First-principles data

crystal; symmetry; case; functional; remark; result; experimental value
In₂Te₃; P3m1; -; PET-MAD-S 1.6 (machine-learned potential); doubtful: it includes the strain energy of another functional's geometry; formation energy -0.21 eV per atom; In2Te3 (F-43m): formation enthalpy -191.7 kJ/mol
C₁₈H₈N₄Te₂; C2/m; (001) plane strained biaxially by -2%; r²SCAN+D3(BJ); -; "longest distance from N to its first shell of neighbours 1.364 Å; strain normal to the (001) plane 0.854 %"; -
Sr₃Ge₂O₇; I4/mmm; uniaxial [110] strain of +1.5%; rigid-ion Morse (force field); -; "energy relative to the unstrained cell 2.008 meV/atom; uniaxial stress, positive in tension 3.423 GPa"; -
FeCo2S4; C2/m; -; SevenNet-l3i5 (machine-learned potential); -; volume 13.9 Å³ per atom; -
TiSn₂O₆; P3̄1m; cell parameters taken from ZrSn₂O₆; r²SCAN; -; bulk modulus 147 GPa; -
TaTiMoPd; P4mm; strained +4.5% in shear between [100] and [001]; PBEsol+SOC; -; "density of states within about 0.2 eV of the Fermi level 0.803 states/eV per atom; mean Fermi velocity 3.226 10⁵ m/s"; -
MgPd₆In; P4/mmm; -; r²SCAN; -; formation energy -0.47 eV per atom; -
C₃H₉Br₂IO; C2/c; -; HSE06; doubtful: the k-points may have missed a band edge, or a crossing of bands; computed band gap 3.60 eV; -